Calculated properties

| formula | symmetry | case | method | (0001) out-of-plane strain [%] |
|---|---|---|---|---|
| MgZnO2 | P3m1 | +2% (0001) biaxial strain | DFT-PBEsol | -2.722 |
| GeSi3 | P3m1 | -1% (0001) biaxial strain | DFT-r2SCAN | 0.301 |
| ScGaN2 | P3m1 | -1.5% (0001) biaxial strain | DFT-PBEsol | 1.739 |
| GeSiC2 | R3m | +2% (0001) biaxial strain | DFT-PBEsol | -0.345 |